DFT results

According to r2SCAN+rVV10, triclinic copper tungstate has a net magnetic moment μ of 0.00 μB/atom. According to PBE, Rb3ScBr4Cl2 [C2/c] has a net magnetic moment μ of 0.00 μB/atom. According to r²SCAN, BaNi₂Pb [No. 99] (remark: the magnetic order is undecided) has a net magnetic moment μ of 0.31 μB/atom. At the r²SCAN level, In₃PH₂Te₃ [No. 1] shows a net magnetic moment μ of 0.00 μB/atom. At the r²SCAN level, Pa2UBi [P4/mmm] shows a net magnetic moment μ of 0.00 μB/atom. According to r²SCAN, inverse spinel lithium tetrafluoronickelate(II) [No. 91] (remark: the magnetic order is undecided) has a net magnetic moment μ of 0.00 μB/atom. At the r2SCAN+rVV10 level, K₂PdPt₃O₆ [No. 166] shows a net magnetic moment μ of 0.00 μB/atom. At the r²SCAN level, Sr₂CrRuO₆ [No. 123] shows a net magnetic moment μ of 0.00 μB/atom. When Fe3O4 (Fd-3m) is measured, the saturation moment per atom is 0.6 μB (0 K). At the HSE06 level, Fe3O4 [C2/m] shows a net magnetic moment μ of 0.57 μB/atom. According to PBE, Cs₂SnAs₂ [No. 72] has a net magnetic moment μ of 0.00 μB/atom. According to PBE, SrLaCrO4 [I4mm] has a net magnetic moment μ of 0.00 μB/atom. At the r²SCAN level, MoBi2 [I4/mcm] shows a net magnetic moment μ of 0.00 μB/atom. At the r²SCAN level, MnTi₄N₅ [No. 87] shows a net magnetic moment μ of 0.00 μB/atom. At the r²SCAN level, NbNi₂Be₃ [No. 191] shows a net magnetic moment μ of 0.00 μB/atom. At the r2SCAN+rVV10 level, Cs₃SbSe₃ [No. 198] shows a net magnetic moment μ of 0.00 μB/atom. According to r²SCAN, Cu₃Mo₂O₈(OH)₂ [No. 2] has a net magnetic moment μ of 0.06 μB/atom. At the PBE level, LiSr₄B₃N₆ [No. 229] shows a net magnetic moment μ of 0.00 μB/atom. At the LAK level, K3P [P63cm] shows a net magnetic moment μ of 0.00 μB/atom. According to HSE06+D3, BiCdO₂Cl [No. 99] has a net magnetic moment μ of 0.00 μB/atom. At the PBEsol level, Bi₂FeAlO₆ [No. 12] shows a net magnetic moment μ of 0.00 μB/atom. At the r²SCAN level, Cs2KTiF6 [Fm-3m] (remark: the magnetic order is undecided) shows a net magnetic moment μ of 0.10 μB/atom. At the r2SCAN+rVV10 level, BiCdSe2Br [Pnma] shows a net magnetic moment μ of 0.00 μB/atom. According to r²SCAN, Na₅V₃O₈ [No. 1] has a net magnetic moment μ of 0.25 μB/atom. At the r²SCAN level, Ba₂AcNbO₆ [No. 4] shows a net magnetic moment μ of 0.00 μB/atom.